Simulation summary

Task: estimate the PBEsol result for orthorhombic Ag2 Se1 Sn1 Te2 (Cmc2_1, No. 36) (remark: doubtful: the gap is so narrow that the bands may be crossed or inverted).
Answer: computed min. direct gap 0.065 eV

Q: What does evGW@r²SCAN give for α-platinum(IV) oxide (P6_3mc, No. 186) (under biaxial strain of +1% in the (0001) plane)?
A: The computed min. direct gap is 3.651 eV.